Q: What does PET-OMat-S (machine-learned potential) give for intermetallic AuAg$_2$Zn [P4/mmm]?
A: The bulk modulus K is 99 GPa.

Task: estimate the PET-OMat-S (machine-learned potential) result for intermetallic Ta$_2$W$_4$Ru [R-3m].
Answer: G$_{VRH}$ 114.7 GPa, Young's modulus E in the Hill approximation 300.6 GPa, elastic tensor component C$_{11}$ 419.5 GPa, elastic tensor component C$_{12}$ 191.4 GPa, elastic tensor component C$_{13}$ 190.8 GPa and elastic tensor component C$_{33}$ 394.1 GPa

Task: estimate the HSE06 result for Y$_2$CrN (yttrium chromium nitride) [R-3m] (+3% biaxial strain in (0001), no Poisson relaxation).
Answer: lowest Γ-point phonon frequency excluding acoustic modes (imaginary reported as negative) 68.54 1/cm

Task: estimate the PET-OMAD-S (machine-learned potential) result for PbCd$_3$Se$_4$ (lead cadmium selenide) [Cm].
Answer: G$_{VRH}$ 10.66 GPa, Young's modulus E in the Hill approximation 28.86 GPa, Poisson's ratio (Voigt–Reuss–Hill average) 0.354, aggregate compressional wave velocity V$_P$ 2.741 km s⁻¹, transverse sound velocity v$_t$ of the polycrystalline aggregate 1.302 km s⁻¹ and θ$_D$ from elastic constants 142.9 K

Q: What does PET-MAD-S 1.6 (machine-learned potential) give for CaCo$_2$Si$_2$ (calcium cobalt silicide) [I4/mmm] ((001)-plane biaxial strain: -1.2%)?
A: The lowest Γ-point phonon frequency excluding acoustic modes (imaginary reported as negative) is 219.2 1/cm.

Task: estimate the PBEsol result for Ta4CN3 [Cmm2].
Answer: V/N 10.8 Å^3/atom

Q: What does r2SCAN give for intermetallic ZnY$_2$Sc [P4/mmm]?
A: The basal-plane ρλ is 15.51 10⁻¹⁶ Ω m² and the ρλ along the c-axis is 19.31 10⁻¹⁶ Ω m².

Task: estimate the LDA result for copper germanide [Pm-3m].
Answer: V/N 11.9 Å^3/atom